DFT results

formula  space group  case  theory  result
Ba2BiLuO6  Fm-3m, cubic  Va_{Ba} (q = 0) defect, 30-atom cell  DD-r2SCANH  total spin magnetic moment of the cell 2 μB
Heusler Fe2GaTi  -  (110) facet, 4.1 Å film  r2SCAN  DOS near E_F (about ±0.2 eV) 0.700 states/eV per atom; spin polarization ratio near the Fermi energy -60.39 %; highest spin moment of any atom 2.410 μB
hexagonal Mn3Sn  P63/mmc  Zn substituting for Sn, 1 in 6  r2SCAN  DOS near E_F (about ±0.4 eV) 0.755 states/eV per atom; spin polarization ratio near the Fermi energy -51.12 %; total spin magnetic moment of the cell 67.89 μB; highest spin moment of any atom 3.885 μB
CuIrS2  R-3m  (11-20) surface, 10.7 Å film  rev-vdW-DF2  EA 5.1 eV
BaPtIrGe2  I-4m2  -  HSE06  DOS near E_F (about ±0.4 eV) 0.330 states/eV per atom
MoPAs  Cmc21  -  LDA  DOS near E_F (about ±0.2 eV) 0.182 states/eV per atom
Ag2AsMgS4  I-4, tetragonal  Va_{Mg} (q = 0) defect, 32-atom cell  MS0  DOS near E_F (about ±0.4 eV) 0.275 states/eV per atom
BiTeU  P4/nmm, tetragonal  Bi_{U} (q = 0) defect, 24-atom cell  PBEsol  DOS near E_F (about ±0.4 eV) 2.041 states/eV per atom; spin polarization ratio near the Fermi energy 84.61 %; total spin magnetic moment of the cell 18.09 μB; highest spin moment of any atom 2.410 μB